Simulation summary

PET-OMat-S (machine-learned potential) gives Na4VO4 (space group I-4) an arithmetic mean of the Voigt and Reuss shear moduli of 16.42 GPa, a VRH Young's modulus of 42.44 GPa, an elastic stiffness coefficient c11 of 47.75 GPa, an elastic stiffness coefficient c12 of 27.26 GPa, an elastic stiffness coefficient c13 of 25.33 GPa and an elastic stiffness coefficient c33 of 55.53 GPa.
SevenNet-l3i5 (machine-learned potential) gives Cd2SeTe (space group P-4m2) an arithmetic mean of the Voigt and Reuss shear moduli of 12.38 GPa, a VRH Young's modulus of 33.42 GPa, a relative energy E_rel (reference: P3m1 structure) of -7.48 meV/atom, a Poisson's ratio from the Hill-averaged bulk and shear moduli of 0.350, a speed of sound (longitudinal, polycrystalline) of 3.144 km s⁻¹ and a vt (polycrystal) of 1.512 km s⁻¹.